Computed values

1. Pt4AlGe3 (Pmn21, No. 31): OFR2 computed E_gap 0.00 eV
2. Nb4CN2(100) (I4/mmm, No. 139): the study of adsorption in HSE06 (starting from r2SCAN's structures) hydrogen adsorption energy calculated with the HSE06 hybrid functional -0.68 eV, nitrogen adsorption energy calculated with the HSE06 hybrid functional -2.13 eV, hydrogen adsorption energy minus nitrogen adsorption energy with the HSE06 hybrid functional 1.45 eV